| Formula | Space group | Case | Functional | Theoretical band gap E_g [eV] |
|---|---|---|---|---|
| SnGeSi2O8 | P1 | +3% biaxial strain parallel to (001), zero out-of-plane strain | PBEsol | 3.04 |
| Mg3Cd3S5Se | P3m1 | +4.5% shear deformation between [1-100] and [11-20] | PBE | 1.56 |
| CsMgF3 | Pm-3m | +1.5% uniaxial strain along [111] | HSEsol | 8.86 |
| PbSiGe2 | P-4m2 | - | rSCAN | 0.00 |